Simulation summary

formula; symmetry; theory; remark; mixing enthalpy with respect to Amm2 HfZr3O8 and Amm2 HfTi3O8 [meV/atom]
HfZr2TiO8; Amm2; DFT-r2SCAN; doubtful: the cell and its end members may not have kept one structure; 31.08